Computed values

Y2HfIr4Si3 (P-4m2) / DFT (r2SCAN) / avg. Im ε_inter for λ from 800 to 2500 nm 25
tetragonal Ni2FeV (P4/mmm) / DFT (r2SCAN) / volume per atom 11.3 Å³ per atom
Na2MnSc2S6 (C2/m) / r2SCAN shifted to the HSE06 gap / calculated optical absorption onset relative to Eg 0.27 eV / energy at which direct absorption first reaches 10 per micrometre 2.16 eV / α_dir(589 nm) 7.3 per μm / ideal PCE at 0.5 μm absorber thickness (direct transitions only) 24.4 %
monoclinic ZrMn2F8 (C2/m) / r2SCAN+U shifted to the HSE06 gap / long-wavelength limit of the optical refractive index n∞ 1.53 / high-frequency dielectric constant 2.35 / index of refraction at 589 nm 1.55 / Δn (long-wavelength limit) 0.027 / Δn at 589 nm 0.029 / reciprocal dispersive power 65
trigonal Cu2LaP2 (P-3m1) / DFT (r2SCAN) / color coordinate L* 65 / CIELAB a* -1 / CIELAB b* (+ yellow, − blue) -3 / chroma in the CIE L*a*b* colour space 3
tetragonal WSrBa2O6 (I4/m) / r2SCAN shifted to the HSE06 gap / RI at 589 nm (polarization ⊥ c) 2.07 / refractive index n in the crystallographic c direction at λ = 589 nm 2.09
tetragonal PdSr2H6 (I4/mmm) / DFT (r2SCAN) / rigidity modulus 39.4 GPa / tensile modulus 96.4 GPa / Poisson ratio (ν) 0.23 / mass per unit volume 4.58 g/cm^3 / incompressibility K 57.9 GPa / universal anisotropy index A^U 0.11
Pa2BrCl8 (C2/m) / hybrid DFT (HSE06) / calculated minimum direct energy gap 0.84 eV
tetragonal Ni6GeSb (P4/mmm) / DFT (r2SCAN) / electronic DOS at the Fermi energy 0.45 per eV per atom
monoclinic Cu3ZnP4O14 (P2_1/c) / DFT (r2SCAN) / b-axis hole effective mass 50 m0
HfNb3C4 (Cmmm) / DFT (r2SCAN) / intensity reflection coefficient at 450 nm 34 % / intensity reflection coefficient at 550 nm 35 % / intensity reflection coefficient at 633 nm 43 % / intensity reflection coefficient at 650 nm 45 %
TiAlSb (I4/mmm) / DFT (r2SCAN) / absorption cross section per particle volume (C_abs/V) for a small sphere immersed in water, 400 to 700 nm 12 μm²/μm³ / absorption cross section per particle volume (C_abs/V) for a small sphere immersed in water, 700 to 1350 nm 5.1 μm²/μm³
monoclinic Zr5InS8 (C2/m) / DFT (r2SCAN) / intensity reflection coefficient at 450 nm 27 % / intensity reflection coefficient at 550 nm 20 % / intensity reflection coefficient at 633 nm 21 % / intensity reflection coefficient at 650 nm 23 %
monoclinic Ga11PdLa (C2/m) / DFT (r2SCAN) / color coordinate L* 90 / CIELAB a* 0.00 / CIELAB b* (+ yellow, − blue) 1 / chroma in the CIE L*a*b* colour space 1
monoclinic RhMo2Ta6 (C2/m) / DFT (r2SCAN) / single-crystal elastic constant C44 119 GPa / single-crystal elastic constant C55 107 GPa / single-crystal elastic constant C66 116 GPa / single-crystal elastic constant C15 3.8 GPa / single-crystal elastic constant C25 7.6 GPa / single-crystal elastic constant C35 4.6 GPa
tetragonal Zn7AuLa2 (P-4m2) / DFT (r2SCAN) / real part of the dielectric function at 633 nm -10 / absorptive part ε2 of the complex permittivity for 633 nm light 14